First-principles data

compound	symmetry	system	theory	remark	calculated band gap [eV]
orthorhombic RuPN	Pmn21	-	HSE06	-	0.53
tetragonal Ti2MoGe2	P4/mbm	-	HSE06	-	0.00
MgIr2Zn6	-	(11-20) film, about 7 Å thick ({10-10} on the underlying hexagonal axes), with In for the outermost Zn	MS-PBEl	-	0.00
Sc2PdCu2	-	(110)-cut slab, slab thickness of about 12 Å, indexed in the ordered cell, Cu atoms nearest the surface replaced with Au	HSE12	-	0.00
trigonal Tl2CrF6 (11-20)	P-3m1	8.7 Å thick film	HISS	-	2.80
trigonal ZrNiAuAl	P-3m1	-	HISS+SOC	-	0.00
monoclinic Ca2Ir2InSn3 (010)	Cm	4.3 Å thick film	HSE12s	-	0.00
orthorhombic GeO	Imm2	two-dimensional structure, 1L	rVV10	-	2.93
Ta3V3Rh2	R32	(10-10) surface, 8.0 Å film	HSE06	-	0.00
Ta2Mo	C2/m	(100) surface, 8.0 Å film	HSEsol	-	0.00
orthorhombic Zr3O4	Fmmm	-	HSE06	-	0.00
orthorhombic CaInBr3	Cmcm	-	HLE17	-	4.16
Ti3V2C5	-	(010)-cut slab, thickness ~8 Å, Cr replacing the outermost Ti atoms	MVS	-	0.00
rhombohedral RbNbCl6	R-3	-	N12-SX	-	3.56
Li2TlMnBr6	P-1	(100) surface, 10.4 Å film	PBEsol+DMFT	doubtful: the cells may differ in a second way, such as a distortion that only some of them made, so their differences needn't come from the stated change	0.70
rhombohedral Ga4AlN2P3 (11-20)	R3m	5.4 Å thick film	HSE06	-	1.62